Computed values

the gas-phase dissociative electron attachment e⁻ + Si(CH2SiMe3)(OMe)3 → Si(OMe)3 + CH2SiMe3⁻ was studied in ωB97M-V//ωB97X-D3(BJ) (remark: not checked against measurements), where its thermodynamic energy threshold E_thr at 0 K equals 3.45 eV.
Within PBE0-D3(BJ)//ωB97X-D3(BJ), the gas-phase dissociative electron attachment e⁻ + Si(NMe2)(OMe)3 → Si(NMe2)(OMe)2⁻ + OCH3 (remark: not checked against measurements) is found to have a thermodynamic energy threshold E_thr at 0 K of 3.78 eV.
the gas-phase dissociative ionization e⁻ + MoMeCl → MoMe + Cl⁺ + 2 e⁻ was studied in B2GP-PLYP-D3(BJ)//ωB97X-D3(BJ) (remark: not checked against measurements), where its thermodynamic energy threshold E_thr at 0 K equals 16.95 eV.
the gas-phase DEA reaction ScO(OH) + e⁻ → Sc(OH)⁻ + O was studied in B2GP-PLYP-D3(BJ)//ωB97X-D3(BJ) (remark: not checked against measurements), where its thermodynamic energy threshold E_thr at 0 K equals 6.29 eV.
Within CCSD(T)//ωB97X-D3(BJ), the gas-phase ion-pair formation e⁻ + GaH3(PMe3) → GaH2(PMe3)⁺ + H⁻ + e⁻ (remark: not checked against measurements) is found to have a thermodynamic energy threshold E_thr at 0 K of 8.01 eV.
Within r2SCAN-D4//ωB97X-D3(BJ), the gas-phase dissociative electron attachment e⁻ + Ta(NtBu)H3 → TaH3 + NtBu⁻ (remark: not checked against measurements) is found to have a thermodynamic energy threshold E_thr at 0 K of 6.20 eV.
Within r2SCAN-D4//ωB97X-D3(BJ), the gas-phase dissociative ionization e⁻ + ZrCp(OH)2 → Zr(OH)2⁺ + Cp + 2 e⁻ (remark: not checked against measurements) is found to have a thermodynamic energy threshold E_thr at 0 K of 10.53 eV.
Within ωB97M-V//ωB97X-D3(BJ), the gas-phase dissociative ionization e⁻ + InMe(iPr) → In(iPr) + CH3⁺ + 2 e⁻ (remark: not checked against measurements) is found to have a thermodynamic energy threshold E_thr at 0 K of 10.92 eV.
Within ωB97M-V//ωB97X-D3(BJ), gas-phase dissociative attachment (e + P(SH) → SH + P⁻) (remark: not checked against measurements; a ground state's spin is unsure) is found to have a thermodynamic energy threshold E_thr at 0 K of 2.01 eV.
Within ωB97M-V//ωB97X-D3(BJ), the CF3⁻ + As(CF3) fragmentation channel in DEA to gaseous As(CF3)2 (remark: not checked against measurements) is found to have a thermodynamic energy threshold E_thr at 0 K of 0.70 eV.
the gas-phase dissociative ionization e⁻ + SiCl2(NHMe2) → SiCl2 + HNMe2⁺ + 2 e⁻ was studied in ωB97M-V//ωB97X-D3(BJ) (remark: not checked against measurements), where its thermodynamic energy threshold E_thr at 0 K equals 9.36 eV.
the gas-phase ion-pair formation e⁻ + ZnCl(iPr-amd) → ZnCl⁻ + iPr-amd⁺ (rearranged) + e⁻ (iPr-amd: N,N'-diisopropylacetamidinato) was studied in r2SCAN-D4//ωB97X-D3(BJ) (remark: not checked against measurements), where its thermodynamic energy threshold E_thr at 0 K equals 7.26 eV.
the gas-phase dissociative ionization e⁻ + ZnMe(OCH2CF3) → Zn(OCH2CF3)⁺ (rearranged) + CH3 + 2 e⁻ was studied in ωB97M-V//ωB97X-D3(BJ) (remark: not checked against measurements), where its thermodynamic energy threshold E_thr at 0 K equals 11.56 eV.
Within CCSD(T)//ωB97X-D3(BJ), the gas-phase dissociative ionization e⁻ + Zn(NHMe) → Zn⁺ + NHMe + 2 e⁻ (remark: not checked against measurements) is found to have a thermodynamic energy threshold E_thr at 0 K of 10.11 eV.
Within ωB97M-V//ωB97X-D3(BJ), dissociative attachment of a free electron to an isolated TeI molecule producing Te and I⁻ (remark: not checked against measurements) is found to have a thermodynamic energy threshold E_thr at 0 K of -1.23 eV.
Within B2GP-PLYP-D3(BJ)//ωB97X-D3(BJ), dissociative electron attachment to gas-phase RuCl2(CO)2 producing RuCl2(CO)⁻ and CO (remark: not checked against measurements) is found to have a thermodynamic energy threshold E_thr at 0 K of -1.54 eV.
the gas-phase dissociative ionization e⁻ + AsClBr → AsBr + Cl⁺ + 2 e⁻ was studied in r2SCAN-D4//ωB97X-D3(BJ) (remark: not checked against measurements), where its thermodynamic energy threshold E_thr at 0 K equals 16.24 eV.
the gas-phase DEA reaction BrF4 + e⁻ → BrF3⁻ + F was studied in CCSD(T)//ωB97X-D3(BJ) (remark: not checked against measurements), where its thermodynamic energy threshold E_thr at 0 K equals -2.15 eV.
the gas-phase dissociative electron attachment e⁻ + SeMe(SH) → Se(SH) + CH3⁻ was studied in PBE0-D3(BJ)//ωB97X-D3(BJ) (remark: not checked against measurements), where its thermodynamic energy threshold E_thr at 0 K equals 2.41 eV.
Within r2SCAN-D4//ωB97X-D3(BJ), the gas-phase dissociative ionization e⁻ + SiHMe(OEt) → SiMe(OEt) + H⁺ + 2 e⁻ (remark: not checked against measurements) is found to have a thermodynamic energy threshold E_thr at 0 K of 16.09 eV.
Within r2SCAN-D4//ωB97X-D3(BJ), the polar dissociation of an isolated SbF4 molecule to SbF3⁺ and F⁻ by electron impact (remark: not checked against measurements) is found to have a thermodynamic energy threshold E_thr at 0 K of 10.40 eV.
the gas-phase ion-pair formation e⁻ + InHEt2 → InEt2⁺ + H⁻ + e⁻ was studied in CCSD(T)//ωB97X-D3(BJ) (remark: not checked against measurements), where its thermodynamic energy threshold E_thr at 0 K equals 7.97 eV.
Within B2GP-PLYP-D3(BJ)//ωB97X-D3(BJ), the gas-phase dissociative ionization e⁻ + tBuCOOH → CH3C(CH2)(CH3)C(O)OH⁺ (rearranged) + H + 2 e⁻ (parent molecule: pivalic acid) (remark: this method's mean absolute error is over its lab check's limit) is found to have a thermodynamic energy threshold E_thr at 0 K of 10.98 eV.
the gas-phase ion-pair process e + InOF → InO⁺ + F⁻ + e with the cation as an ion–neutral complex was studied in B2GP-PLYP-D3(BJ)//ωB97X-D3(BJ) (remark: not checked against measurements), where its thermodynamic energy threshold E_thr at 0 K equals 9.51 eV.